Calculations on As15BiIn16 (space group I-43m) with r2SCAN+rVV10 yield a magnetization M of 0.0 μB per atom.

Calculations on Al4Na2O16Si4Sr (space group Iba2) with DFT-r2SCAN yield a magnetization M of 0.0 μB per atom.

With DFT-r2SCAN, we obtain for AgGe16Hf15 (space group Cm) a magnetization M of 0.0 μB per atom.

With r2SCAN+rVV10, we obtain for Y3HgSe2 (space group P-3m1) a magnetization M of 0.0 μB per atom.

Calculations on D022 Al3Ta with DFT-r2SCAN yield a magnetization M of 0.0 μB per atom.

Calculations on LiHC2O2 (space group P-1) with r2SCAN+rVV10 yield a magnetization M of 0.0 μB per atom.

Calculations on GeTaTm (space group P4/nmm) with DFT-r2SCAN (remark: 4f moments left out) yield a magnetization M of 0.2 μB per atom.

Calculations on CeCu2Sn2 (space group P4/nmm) with DFT-r2SCAN yield a magnetization M of 0.0 μB per atom.

With r2SCAN+rVV10, we obtain for AsBePSi (space group I2_12_12_1) a magnetization M of 0.0 μB per atom.

With DFT-r2SCAN, we obtain for Au5Ge3La2 (space group P4mm) a magnetization M of 0.0 μB per atom.

With DFT-r2SCAN, we obtain for GeO2 (space group P-31m) a magnetization M of 0.0 μB per atom.

With DFT-PBEsol, we obtain for Ge2Th (space group Cmmm) a magnetization M of 0.0 μB per atom.

Calculations on N3TaTi (space group Pnma) with DFT-HSE06 yield a magnetization M of 0.0 μB per atom.

With DFT-PBEsol, we obtain for Ga5Pd (space group I4/mcm) a magnetization M of 0.0 μB per atom.

Calculations on IPrRh (space group P4/nmm) with r2SCAN+D4 (remark: 4f moments left out) yield a magnetization M of 0.0 μB per atom.

With DFT-r2SCAN, we obtain for NiRuTh2 (space group P2_1/m) a magnetization M of 0.0 μB per atom.

With r2SCAN+rVV10, we obtain for In31S32Te16Ti (space group P1) a magnetization M of 0.0 μB per atom.

Calculations on MoZn5 (space group Cmmm) with DFT-r2SCAN yield a magnetization M of 0.0 μB per atom.

Calculations on Ca2RhZn6 (space group R-3m) with DFT-r2SCAN yield a magnetization M of 0.0 μB per atom.

With DFT-r2SCAN, we obtain for luzonite-type As4GaIn3 (space group P-43m) a magnetization M of 0.0 μB per atom.

Calculations on HgMgS4Zn2 (space group I-4) with DFT-HSE06 yield a magnetization M of 0.0 μB per atom.

Calculations on MgO6Sr2W (space group C2/m) with DFT-r2SCAN yield a magnetization M of 0.0 μB per atom.

With DFT-r2SCAN, we obtain for GeInSr2 (space group P2_1/m) a magnetization M of 0.0 μB per atom.

Calculations on B3C16Hg2InN16 (space group P3m1) with HSE06+D3 yield a magnetization M of 0.0 μB per atom.